Computed values

At the r2SCAN+rVV10 level, KAlH4 in I41/a shows a crystallographic density D_x of 1.33 g/cm³, an energy above the convex hull of competing phases of -29 meV per atom and an atomisation energy per atom of 2.61 eV atom⁻¹. In the lab, KAlH4 (Pnma) shows a density of 1.24 g/cm³.
According to DFT-r2SCAN, Ho₃ScAs₄ in Pm3̄m, no. 221 has a crystallographic density D_x of 7.48 g/cm³, an energy above the convex hull of competing phases of 25 meV per atom and a DOS(E_F) of 0.09 per eV per atom.
At the DFT-r2SCAN level, NaH3F4 in R32 shows a crystallographic density D_x of 1.93 g/cm³.
At the DFT-PBEsol level, Ca₂CoRhH₆ in Fm3̄m, no. 225 shows a crystallographic density D_x of 4.67 g/cm³ and a DOS(E_F) of 0.22 per eV per atom.
At the DFT-r2SCAN level, MgRh₂In in Fm3̄m, no. 225 shows a crystallographic density D_x of 9.20 g/cm³, an energy above the convex hull of competing phases of -26 meV per atom, an atomisation energy per atom of 4.35 eV atom⁻¹ and a DOS(E_F) of 0.32 per eV per atom.
At the DFT-r2SCAN level, Pt₂B in Pnnm, no. 58 shows a crystallographic density D_x of 16.95 g/cm³, an energy above the convex hull of competing phases of -42 meV per atom, an atomisation energy per atom of 6.14 eV atom⁻¹ and a DOS(E_F) of 0.20 per eV per atom.
At the r2SCAN+rVV10 level, thorium diarsenide in I4/mmm, no. 139 shows a crystallographic density D_x of 8.85 g/cm³, an energy above the convex hull of competing phases of 27 meV per atom, an atomisation energy per atom of 5.37 eV atom⁻¹ and a DOS(E_F) of 0.29 per eV per atom.
At the DFT-r2SCAN level, Mg₂CdIn in P4/mmm, no. 123 shows a crystallographic density D_x of 5.22 g/cm³, an energy above the convex hull of competing phases of 14 meV per atom and a DOS(E_F) of 0.36 per eV per atom.
According to r2SCAN+rVV10, Li₂ZnGa in P6₃/mmc, no. 194 has a crystallographic density D_x of 3.74 g/cm³, an energy above the convex hull of competing phases of 107 meV per atom, an atomisation energy per atom of 2.20 eV atom⁻¹ and a DOS(E_F) of 0.43 per eV per atom.
At the DFT-r2SCAN level, Nb3Re2 in P4/mmm shows a crystallographic density D_x of 13.04 g/cm³, an atomisation energy per atom of 7.18 eV atom⁻¹ and a DOS(E_F) of 0.38 per eV per atom.
At the DFT-r2SCAN level, CsBe2(BO3)F2 in R32 shows a crystallographic density D_x of 3.36 g/cm³, an energy above the convex hull of competing phases of -27 meV per atom and an atomisation energy per atom of 5.79 eV atom⁻¹.
According to r2SCAN+rVV10, YCu₂Si₂ in I4/mmm, no. 139 has a crystallographic density D_x of 5.85 g/cm³, an energy above the convex hull of competing phases of -103 meV per atom, an atomisation energy per atom of 5.09 eV atom⁻¹ and a DOS(E_F) of 0.23 per eV per atom.
According to DFT-r2SCAN, SrB4O7 in Pmn21 has a crystallographic density D_x of 4.01 g/cm³, an energy above the convex hull of competing phases of -24 meV per atom and an atomisation energy per atom of 6.69 eV atom⁻¹. In the lab, SrB4O7 (Pmn21) shows a density of 4.01 g/cm³ (orthorhombic, single crystal).
According to r2SCAN+D3, mercury amide chloride in Pmma, no. 51 has a crystallographic density D_x of 5.58 g/cm³ and an energy above the convex hull of competing phases of 123 meV per atom. As measured, Hg(NH2)Cl (Pmm2) has a density of 5.7 g/cm³ (powder, direct density measurement).
According to r2SCAN+rVV10, Li₂Al in Cmcm, no. 63 has a crystallographic density D_x of 1.37 g/cm³, an energy above the convex hull of competing phases of -1 meV per atom, an atomisation energy per atom of 2.49 eV atom⁻¹ and a DOS(E_F) of 0.23 per eV per atom.
According to r2SCAN+rVV10, ThScTl₅In in Immm, no. 71 has a crystallographic density D_x of 11.38 g/cm³, an energy above the convex hull of competing phases of 59 meV per atom, an atomisation energy per atom of 3.34 eV atom⁻¹ and a DOS(E_F) of 0.46 per eV per atom.